DFT results

| formula | symmetry | system | functional | remark | ΔE<sub>f</sub> [eV] |
|---|---|---|---|---|---|
| Hg<sub>2</sub>ZnSe<sub>3</sub> | P3m1, No. 156 | neutral Se-site vacancy (next to 3 Hg and 1 Zn), 24-atom simulation cell, with respect to the elemental phases | DFT (LDA) | - | 1.94 |
| ordered InGa<sub>0.5</sub>Al<sub>0.5</sub>O<sub>3</sub> | P1, No. 1 | neutral O-site vacancy (next to 1 Al and 2 Ga), 30-atom simulation cell, with respect to the elemental phases | DFT (LDA) | doubtful: it includes the strain energy of another functional's geometry | 4.73 |